Calculated properties

PBEsol run on Hf3Zn2(101) slab in P4/mmm, No. 123, slab thickness = 9.5 Å finished: E_vac − E_F = 4.1 eV
PBEsol+DMFT run on monoclinic InVO4 in C2/m, Nb substituting for In (site 2 of 2), 1 in 4 finished: largest long-lived d-shell local moment in the paramagnetic state = 0.909 μ_B, maximum instantaneous local moment of a d shell = 1.583 μ_B
PBEsol run on Ti2Fe3Sb2 in R3m, No. 160, neutral interstitial hydrogen (H_i), 28 atoms per supercell finished: theoretical largest spacing between adjacent energy levels near the Fermi level = 0.361 eV, theoretical E_gap (HOMO-LUMO) = 0.093 eV
r2SCAN run on orthorhombic barium silicide, cesium at the barium position (CsBa) (11-fold site), x_Cs = 12.5% finished: a-axis lattice constant = 9.060 Å, lattice parameter b = 6.818 Å, unit-cell edge length c = 11.67 Å, ⟨d⟩ from the doped site to its 11 NNs = 3.642 Å, relative change in volume per atom = 1.868 %
PBEsol run on MgCuP in F-43m, No. 216 (remark: doubtful) finished: static dielectric constant κ = 19
LDA run on In5GaTeSe5, sheet (remark: doubtful) finished: electron affinity (EA) = 4.6 eV
HSE06 run on Zr2Nb2WC5 in Cm, No. 8, neutral tungsten antisite on the niobium site (WNb) (site 2 of 2), 30-atom host supercell, chemical potentials taken from the elemental phases (remark: doubtful: it includes the strain energy of another functional's geometry) finished: formation enthalpy = 1.6 eV
HSE06 run on CoPd2(001) slab in I4/mmm, No. 139, slab thickness = 16.6 Å (remark: doubtful: it includes the strain energy of another functional's geometry) finished: surface energy = 1.2 J/m²